Calculated properties

| crystal | space group | system | method | remark | result |
|---|---|---|---|---|---|
| GaAlAs2 (P-4m2) with Te on 1.56% of the As sites (3.4×10²⁰ cm⁻³) | - | ordered alloy, periodic array of neutral dopants, at the undoped r2SCAN lattice, no spin-orbit coupling | LAK on r²SCAN geometries | the same calculation in HSE06 missed its lab check; the sampled k-points may miss some valleys | optical gap widening in a charged cell of the undoped host with as many extra electrons and a uniform positive background 0.182 eV; optical mass m<sub>opt</sub> with the donors replaced by host atoms and jellium at the same free-electron count 0.311 mₑ; unscreened plasma energy E<sub>p</sub> of the undoped host with an equal conduction-electron density on a uniform positive background 1.23 eV |
| gaseous AuF2 | - | name: gold difluoride | binary-encounter-Bethe (BEB) theory on Hartree-Fock orbitals with an ωB97M-V threshold | not checked against measurements; its ionization threshold is unsure | total electron-impact ionization cross section Q<sub>ion</sub>(20 eV) 0.957 Å² |
| hydroxylated monoclinic HfO<sub>2</sub> (-111) with terminal OH, bridging OH and H<sub>2</sub>O densities of 2.3, 2.3 and 2.3 nm⁻² respectively | - | reaction O-H* + AlCl3 → O-AlCl2* + HCl (first ligand exchange), A<sub>cell</sub> = 1.31 nm² | transition-state theory on rev-vdW-DF2//r²SCAN+rVV10 | r2SCAN+rVV10 missed its lab check on barriers; other bonds change too; the products lie above the transition state | base-10 logarithm of the forward reaction rate constant (s⁻¹) from the adsorbed complex at 100 °C 5.8; base-10 logarithm of the forward reaction rate constant (s⁻¹) from the adsorbed complex at 200 °C 7.3; base-10 logarithm of the forward reaction rate constant (s⁻¹) from the adsorbed complex at 300 °C 8.2; base-10 logarithm of the forward reaction rate constant (s⁻¹) from the adsorbed complex at 400 °C 8.9 |
| aqueous oxidation of the Si-H bond of Si-H at a corner of a ten-atom cage cut from silicon and capped with H, as on a (111) face (a cluster model of silicon) by H2SO5 | - | +3 explicit H2O, [preassociated etchant] = 1 M, one-step oxidation | ωB97M-V/C-PCM//B3LYP-D4 | this method missed its lab check; B3LYP-D4 and ωB97M-V disagree, so the saddle may be misplaced; probably too high, as this functional overestimates saddles with a long O-O bond | ΔG‡(25 °C, largest rise from reactants or any earlier minimum) 145.1 kJ/mol; lg(k/s⁻¹) per bond from Eyring theory at 25 °C and c(preassociated etchant) = 1 mol/L -12.6 |
| pristine Mo(110) | - | band of the umbrella of CH3 bonded to three Mo (mixed with the antisymmetric deformation of CH3 bonded to three Mo; one mode per cell) at the reacting site after the step InMe3 → InMe2* + Me*, 1.1 nm² per periodic cell | rev-vdW-DF2 | not checked against measurements; the product may have lower forms | IR intensity per cell from the dynamic dipole normal to the surface 8.0 km/mol |
| ligand-exchange intermediate for Rh(C<sub>2</sub>H<sub>5</sub>)<sub>2</sub>Cl(g) + Zn(C<sub>2</sub>H<sub>5</sub>)<sub>2</sub>(g) → Rh(C<sub>2</sub>H<sub>5</sub>)<sub>3</sub>(g) + Zn(C<sub>2</sub>H<sub>5</sub>)Cl(g) | - | 2S+1 = 1, bonds present: old and new, off-path structure | ωB97M-V//ωB97X-D3(BJ) | not checked against measurements | relative enthalpy at 298 K (vs. separated reactants) -81.5 kJ/mol |
| 4H-SiC | P63mc | vanadium (V, which isn't a vacancy) on Si's site next to interstitial F, 4H polytype, charge 0, on the Si site with 4 C at 1.89 to 1.90 Å, atom: F with 2 Si at 1.88 Å, 1 V at 1.90 Å and 6 C at 2.26 to 2.31 Å, part of the defect | DFT-r2SCAN | - | net Bader charge on F in the ground state -0.89 e |
| amorphous In-Ga-Zn oxide (In:Ga:Zn = 3:2:1) | - | O atom (bonded to 2 In and 1 Ga; to 3 In and 1 Ga without the defect; 3.02 Å from the defect) at an O vacancy holding one H (charge -1; as H on metal; the missing O was bonded to 4 In; nearest metals In at 1.9 Å, In at 2.1 Å, In at 2.4 Å, In at 2.9 Å and Ga at 3.5 Å) | DFT-r2SCAN | not checked against measurements; a learned potential made the glass; it may ionize in a larger cell; metals trap two of the electrons, and in HSE06 such forms are almost never as stable as charge +1; without the cell's charged background, about 0.2 eV higher per unit of positive charge; with the core hole its sign may differ | initial-state contribution to the O 1s binding energy shift from the average over O atoms in the defect-free film 0.21 eV; initial-state O 1s core-level binding energy shift relative to the same atom in the defect-free structure -0.09 eV |
| a-GaZnO (Ga:Zn = 1:1) | - | O atom (bonded to 1 Ga and 3 Zn; 3.20 Å from the defect) at an O vacancy holding two H (charge +2; as one H on metal and a hydroxyl; the missing O was bonded to 1 Ga and 2 Zn; nearest metals Ga at 1.7 Å, Zn at 2.1 Å, Zn at 2.1 Å, Zn at 2.9 Å and Zn at 3.8 Å) | DFT-r2SCAN | not checked against measurements; a learned potential made the glass; without the cell's charged background, about 0.2 eV higher per unit of positive charge; with the core hole its sign may differ | initial-state contribution to the O 1s binding energy shift from the average over O atoms in the defect-free film -0.19 eV; initial-state O 1s core-level binding energy shift relative to the same atom in the defect-free structure 0.14 eV |
| alpha-Ge | - | vacancy–fluorine complex (V<sub>Ge</sub>–F<sub>i</sub>), at the measured lattice, charge 0, spin 1/2, about Cs symmetry, nucleus: Ge with 4 Ge at 2.43 to 2.45 Å, 2.43 Å from the atom with the most spin | DFT-HSE06 | sensitive to the k-mesh | local spin population from Voronoi analysis 0.056 electrons; s-orbital spin population in the atom's PAW sphere 0.003 electrons; p-projected spin magnetization within the atom's PAW sphere 0.019 electrons; d-orbital spin population in the atom's PAW sphere 0.004 electrons |
| gaseous YCl2(NEt2) | - | name: dichloro(diethylamido)yttrium | G0W0@ωB97X-D3(BJ)//ωB97X-D3(BJ) | not checked against measurements | binding energy of occupied level 19, counted from the highest, with levels of like energy grouped 23.6 eV; binding energy of occupied level 20, counted from the highest, with levels of like energy grouped 25.3 eV; binding energy of occupied level 21, counted from the highest, with levels of like energy grouped 27.4 eV; binding energy of occupied level 22, counted from the highest, with levels of like energy grouped 32.9 eV |
| rutile TiO<sub>2</sub> | - | aluminum–hydrogen complex (Al<sub>Ti</sub>–H<sub>i</sub>), charge -1, spin 1/2, about C1 symmetry, nucleus: Ti with 6 O at 1.97 to 2.04 Å, with the most spin | DFT-HSE06 | not checked against measurements | C<sub>Q</sub>(⁴⁷Ti) 29.9 MHz; asymmetry parameter η 0.06 |
| NiCl<sub>2</sub>* → NiCl* + Cl* on the Ni-terminated (100) surface of δ-Ni<sub>2</sub>Si (b < a < c setting) with 7.6 CH<sub>3</sub>/nm² preadsorbed | - | slab cell with a surface area of 1.05 nm² | harmonic transition-state theory on r²SCAN+rVV10//rev-vdW-DF2 | the same calculation in rev-vdW-DF2 missed its lab check on clean surfaces' barriers; the surface itself rearranges; the layer rearranges into a higher form than its reference, and a lower one may exist; the saddle has no imaginary mode on a rigid slab; the search may have missed a lower arrangement of the layer | log10 of the reverse reaction rate per site in s⁻¹ at unit coverages and 300 °C 6.7 |
| wurtzite GaN | P63mc | vacancy of Ga next to interstitial F, net spin 2 μB at charge 0 and 1 μB at charge -1 | DD-r²SCAN | the same atoms are lower as another defect; the spin is unsure; the carrier changes its orbital on the way; such barriers missed their lab check, and real ones can be far lower | Marcus activation energy for electron capture by the defect in charge state 0 0.55 eV; ΔE<sub>b</sub> for h⁺ capture (Marcus), initial charge state -1 0.62 eV |
| single Cd atom on free-standing monolayer 1H-MoSe<sub>2</sub> with one Se of the top layer substituted by O | - | - | RPBE on r²SCAN+rVV10 geometries | not checked against measurements | energy barrier for penetration through the sheet from above, measured from the landing site 5.58 eV; penetration barrier from below, relative to the landing site 5.63 eV |
| Zn2SnO4 (P4122) with Si on 12.5% of the Zn sites (3.1×10²¹ cm⁻³) | - | periodic array of neutral dopants, site beside 4 O, at the undoped r2SCAN lattice, site symmetry 1, no spin-orbit coupling | LAK on r²SCAN geometries | not checked against measurements; the host is distorted throughout the cell; one dopant per cell can't show mixed charge states | no. of free carriers per dopant (host conduction or valence band) 0.00 |
| atomic Cl adsorbed on Si-terminated NbSi2(10-12) precovered with 13.7 Si per nm² | - | 1.53 nm² cell | rev-vdW-DF2 | the surface itself rearranges; the layer has a lower arrangement that the search missed | net charge of the adsorbed species by Bader analysis -0.74 e; work function change upon adsorption, ΔΦ 0.23 eV; harmonic ν<sub>max</sub> of the adsorbate 321 cm^-1 |
| a-InGaZnO<sub>4</sub> obtained at a quenching rate of 3 K ps⁻¹ | - | In atom (neighbours O at 2.10, 2.13, 2.18, 2.23 and 2.39 Å; nearest metal In at 3.17 Å; 2.09 Å from the defect) at an O vacancy holding one H (charge 0; as H on metal; the missing O was bonded to 2 In and 1 Zn; nearest metals In at 1.9 Å, In at 2.1 Å, Zn at 2.1 Å, Ga at 3.3 Å and Zn at 3.4 Å) | DFT-r2SCAN | not checked against measurements; a learned potential made the glass; it may ionize in a larger cell; this method's Ga and In couplings were 30 to 70% too small in two measured radicals; the isotropic part lacks core polarization; this form is never the stable one in HSE06 | ¹¹⁵In isotropic hyperfine coupling constant 1574 MHz; smallest-magnitude eigenvalue of the In-115 hyperfine matrix 1544 MHz; intermediate-magnitude principal value of the ¹¹⁵In hyperfine tensor 1546 MHz; principal value of A(¹¹⁵In) with the largest magnitude 1631 MHz |
| HF attack on a Cd(OH)(H<sub>2</sub>O)<sub>2</sub>-TeH cluster representing CdTe with Cd–Te bond rupture in aqueous medium | - | 3 extra explicit H2O, [etchant] = 1 M, incoming ligand coordinates to the metal first | LC-ωPBE-D3(BJ)/SMD//B3LYP-D4 | this method missed its lab check; a structure keeps a stray imaginary mode; includes the metal's uptake of water; the metal may hold too few waters | ΔG(separated reactants → reactant complex) at 25 °C -38.2 kJ/mol; activation free energy from the separated reactants to the first transition state (Cd–F bond formation) at 25 °C -21.7 kJ/mol; Gibbs free energy of the intermediate (bond intact, new non-water ligand on the metal) relative to the separated reactants at 25 °C -39.7 kJ/mol; free energy of the second transition state with respect to the isolated reactants, Cd–O bond making and Cd–Te bond breaking, 25 °C 27.8 kJ/mol; ΔG of the product complex vs. separated reactants (25 °C) 10.2 kJ/mol |
| rutile SnO<sub>2</sub>(110), hydroxylated with 4.7 terminal OH/nm² and 4.7 bridging OH/nm² | - | reaction O-H* + SnMe(NMe2)3 → O-Sn(NMe2)3* + CH4 (first ligand exchange), in-plane supercell area 1.29 nm² | RPBE//r²SCAN+rVV10 | r2SCAN+rVV10 missed its lab check on barriers; a barrierless path may exist; a lower path may exist; other bonds change too; sensitive to the slab's thickness | reverse reaction barrier relative to the adsorbed product state 2.44 eV |
| gas-phase abstraction pathway from Al(CH<sub>3</sub>)<sub>2</sub>Cl + Br to Al(CH<sub>2</sub>)(CH<sub>3</sub>)Cl + HBr | - | - | CCSD(T)//ωB97X-D3(BJ) | the same calculation in ωB97M-V missed its lab check on activation energies; the saddle lies below the separated products; its basis overbinds saddles with such heavy atoms, so the barrier is probably too low | activation enthalpy ΔH‡ at 298 K for the doublet pathway from isolated reactants 30.1 kJ/mol |
| amorphous In-Ga-Zn oxide (In:Ga:Zn = 1:3:6) | - | Zn atom (bonded to 4 O; 3.46 Å from the defect) at an O vacancy (charge 0; the missing O was bonded to 1 In, 1 Ga and 2 Zn; nearest metals In at 1.6 Å, Ga at 1.9 Å, Zn at 2.1 Å, Zn at 2.1 Å and Zn at 3.5 Å) | DFT-r2SCAN | such values missed their lab check; a learned potential made the glass | ⁶⁷Zn quadrupole coupling constant (C_Q) 18.6 MHz; electric field gradient asymmetry parameter 0.79 |
| beta-Si<sub>3</sub>N<sub>4</sub> (0001) (clean surface) | - | C atom (bonded to 3 H and N; one of 8 alike) of intact adsorbed Zr(NMe2)4, at a coverage of 0.67/nm² | PBEsol ΔSCF on r²SCAN+rVV10 geometries | its lab check passed, but had no case like this; the surface is metastable, as it has a lower form; partly dissociated, with a bond stretched by over 18% | C 1s core ionization energy (relative to the vacuum level of the surface with no adsorbate, calibrated using one experimental peak) 291.27 eV |
| m-ZrO<sub>2</sub> | - | zirconium-site nickel, charge +1, spin 1/2, about C1 symmetry, nucleus: Zr with 7 O at 2.04 to 2.42 Å, 2.42 Å from the atom with the most spin | DFT-HSE06 | hardly checked against measurements for such a metal; a lower, rearranged state exists; the isotropic part is numerically unsure by about 3 MHz; the isotropic part lacks core polarization | isotropic ⁹¹Zr HFCC 6.18 MHz |
| added hydrogen atom in amorphous TaC | - | single configuration, highest saddle point along the easiest infinite (percolating) pathway, C/Ta/Ta/Ta neighbours at 1.41/1.94/1.95/2.36 Å, no zero-point correction | PBEsol on rescaled r²SCAN geometries | not checked against measurements; for H in metallic glasses such barriers are mostly above the measured ones; a learned potential made the glass | overall activation barrier per atom for permeation from H<sub>2</sub> in the gas phase 0.86 eV; energy barrier to diffusion E<sub>diff</sub> 1.36 eV |
| alpha-quartz SiO<sub>2</sub> | - | hafnium–zirconium complex (Hf<sub>Si</sub>–Zr<sub>Si</sub>), charge -1, spin 1/2, about C1 symmetry, nucleus: Si with 4 O at 1.58 to 1.63 Å, 5.16 Å from the atom with the most spin | r²SCAN on HSE06 geometries | a lower, rearranged state exists; the isotropic part lacks core polarization | isotropic ²⁹Si hyperfine parameter A<sub>iso</sub> -12.3 MHz; ²⁹Si anisotropic hyperfine parameter b (with A∥ = a + 2b) -0.79 MHz |
| La,Gd-codoped polar orthorhombic (Pca2_1) Hf<sub>0.5</sub>Zr<sub>0.5</sub>O<sub>2</sub> with La on 6.25% and Gd on 6.25% of the cation sites and compensating vacancies on 3.12% of the O sites | - | zero external stress, one Hf<sub>14</sub>Zr<sub>14</sub>La<sub>2</sub>Gd<sub>2</sub>O<sub>62</sub> SQS supercell, one domain, index 1 for the long axis and 3 for the polar axis, pointing along P relative to fluorite | DFT (LDA) | not checked against measurements | C<sub>11</sub> 348 GPa; C<sub>22</sub> 373 GPa; C<sub>33</sub> 374 GPa; C<sub>23</sub> 141 GPa; C<sub>13</sub> 135 GPa; C<sub>12</sub> 153 GPa |
| diffusion of subsurface P toward the Rh(100) surface | - | 1.7 P·nm⁻², most stable 2.15–4.3 Å subsurface site → most stable surface site | BEEF-vdW on rescaled rev-vdW-DF2 geometries | not checked against measurements; a host atom moved far off its site; the saddle leads to a state with a displaced host atom | effective barrier for the overall process, ZPE not included 0.44 eV |
| Ga3AlP4 | P-43m | As on Ga's site, an ordered alloy | DFT-HSE06 | - | (2+/+) defect level above the top of the valence band 0.84 eV; (2+/+) defect level below the bottom of the conduction band 1.44 eV; (+/0) defect level above the top of the valence band 1.25 eV; (+/0) defect level below the bottom of the conduction band 1.03 eV |
| solid Mn(C4H11NO)(acac)2 (C4H11NO has SMILES CN(C)CCO) | - | molecular crystal, space group P-1, 2 formula units per primitive cell | r²SCAN-D4//rev-vdW-DF2 | the same calculation in rev-vdW-DF2 missed its lab check on differences between like compounds | static sublimation energy without vibrational contributions 149.2 kJ/mol; molar enthalpy of sublimation at T = 298 K 145.6 kJ/mol; D4 dispersion correction to the static sublimation energy 73.2 kJ/mol |
| the gas-phase protolysis Al(CH3CH(CH3)O)(CH3)2 + CH3SH → Al(CH3CH(CH3)O)(CH3S)(CH3) + CH4 | - | - | ωB97M-V//ωB97X-D3(BJ) | - | heat of reaction ΔH at 298 K -103.5 kJ/mol; ΔG of reaction at 100 °C and 1 bar -86.3 kJ/mol; ΔG of reaction at 200 °C and 1 bar -81.3 kJ/mol; ΔG of reaction at 300 °C and 1 bar -76.2 kJ/mol; ΔG of reaction at 400 °C and 1 bar -70.9 kJ/mol |
| polar orthorhombic (Pca21) Hf0.25Zr0.75O2 with La on 12.5% of the cation sites and compensating vacancies on 3.12% of the O sites | - | stress-free, one quasi-random Zr21Hf7La4O62 cell | r²SCAN+rVV10 | not checked against measurements; the polar phase is strongly distorted | mean electronic dielectric constant 4.88 |